When the band of the O-H stretch of hydrogen-bonded OH bonded to Si (one mode per cell) at the reacting site before the step O-HfCl3* + NH3 → O-HfCl2(NH2)* + HCl (earlier: HfCl4 binds at O-H and loses Cl as HCl) on α-cristobalite SiO2(101) with 4.9 single silanols per nm² (1.6 nm² cell) is calculated with rev-vdW-DF2 (remark: not checked against measurements), the infrared intensity I_⊥ (per cell, field perpendicular to the surface plane) is 120 km/mol.

When a Si atom (in a molecule with no bond to the surface; bonded to 2 N and 2 C) of intact adsorbed SiMe2(NMe2)2 on Ru(0001) with 1 ML of H in fcc sites (coverage 0.99 per nm²) is calculated with r²SCAN ΔSCF on r²SCAN+rVV10 geometries (remark: its lab check passed, but had no case like this; at best metastable, as a reacted form is lower; the hole is probably overscreened in this small cell), the Si 2p3/2 core-level binding energy relative to E_F (calibrated against one experimental peak) is 100.69 eV.

We ran LAK ΔSCF on r²SCAN geometries on an added O atom (bonded to 6 Ti at 2.06 to 2.15 Å; 2.0 Å into the electrode from the electrode's outer plane) at O on C's site (2.0 Å into the electrode from the electrode's outer plane) in a stack of Ti3AlC(001)/a-HfO2/Ti3AlC(001) MIM structure (remark: atoms' shifts narrowly missed their lab check; one small model of the interface; the stack's own moments are left out) and found that its Fermi-level-referenced O 1s binding energy (calibrated with one measured line) is 532.11 eV.

When the third transition state in the aqueous cleavage of the Ti-O bond of Ti(OH)2F-OTi(OH)3 (a cluster model of TiO2) by HF2⁻ (3 further explicit waters, etchant at 1 mol/L, a path on which the metal first binds the new group; at this point: Ti-O breaks) is calculated with B3LYP-D4/C-PCM, the Ti–O(leaving group) distance is 3.294 Å and the magnitude of the imaginary wavenumber is 45 1/cm.

We ran DD-r²SCAN on Al on Zr's site next to Ti on Hf's site in HfZrO4 in Pc (an ordered alloy, in its lowest form at each charge) (remark: the pair may not be bound; not checked against measurements) and found that its (-2/-3) CTL above the VBM is 5.55 eV, its pressure coefficient of ε(-2/-3) − E_V is 24 meV/GPa and its pressure coefficient of E_C − ε(-2/-3) is -11 meV/GPa.

We ran LAK on r²SCAN geometries on heavily chlorine-doped GaN (P63mc, 2.78% of the nitrogen replaced, 1.2×10²¹ dopant atoms/cm³) (periodic array of neutral dopants, at the undoped r2SCAN lattice, no spin-orbit coupling) (remark: the same calculation in HSE06 missed its lab check) and found that its Burstein–Moss shift of the undoped host at the same electron concentration in the rigid-band approximation is 2.061 eV, its electron effective mass from the plasma frequency (undoped host, rigid bands, same n) is 0.595 m_e and its unscreened Drude plasma frequency of the pure host with equivalent rigid-band electron doping is 2.38 eV.

When monoclinic HfO2, space group P21/c, with La on 9.38% and V on 9.38% of cation sites (stress-free, one quasi-random Hf26La3V3O64 cell) is calculated with DFT-PBEsol (remark: not checked against measurements), the mean electronic dielectric constant is 5.35.

We ran RPBE//rev-vdW-DF2 on CH3NCH2 on Al-terminated Ni2Al3(10-11) (remark: the same calculation in rev-vdW-DF2 missed its lab check on binding energies) and found that its adsorption free energy in the harmonic approximation at 200 °C and 10 Pa is -0.39 eV, its adsorption free energy in the harmonic approximation at 300 °C and 10 Pa is -0.12 eV and its adsorption free energy in the harmonic approximation at 400 °C and 10 Pa is 0.16 eV.

We ran HSE06-D3(BJ)//r²SCAN+rVV10 with a ωB97M-V cluster correction on the etch step (*C)3Si• + ClF3(g) → (*C)3SiF + ClF2(g) (the dangling bond taking F from ClF3) on 4H-SiC(0001), with one H on each top Si atom (0.98 nm² cell) (remark: r2SCAN+rVV10 missed its lab check on barriers; a state is metallic, and so sensitive to the k-mesh; a structure isn't fully relaxed; its electronic state is in doubt; no saddle was found; on the hexagonally stacked one of this polytype's two terraces; semilocal DFT tends to lower or remove radicals' barriers) and found that its overall reaction barrier, taken as the greatest climb from any state to a later one on the energy profile including desorption is 0.05 eV.

We ran DFT-HSE06 on N on O's site with added H near the interface of amorphous Al2O3 on amorphous In3GaZn2O8 (6.9 Å into the amorphous In3GaZn2O8 from interface 1) (remark: one site in one model) and found that its total spin moment in charge state 0 is 0.00 μB.

We ran r²SCAN+rVV10 on one H atom on free-standing graphene with a two-atom vacancy (at the transition state for passing through) and found that its distance along the surface normal from the sheet mid-plane is 1.17 Å, its Bader effective charge of H is 0.09 e, its magnetic moment in the PAW sphere of H is 0.02 μB, its shortest distance between the guest H and the C atoms of the sheet is 1.09 Å, its maximum displacement magnitude u_max among sheet atoms is 0.42 Å and its distortion energy of the sheet is 0.97 eV.

We ran rev-vdW-DF2 on (CH3)3CNH2 adsorbed on Ir(111) already carrying 7.8 NH adsorbates per square nanometre (1.03 nm² cell) (remark: the layer has a lower arrangement that the search missed) and found that its adsorbate net charge from Bader charge analysis is 0.00 e, its adsorption-induced work function shift Δφ is -0.38 eV and its highest adsorbate normal-mode frequency (harmonic approximation) is 3421 1/cm.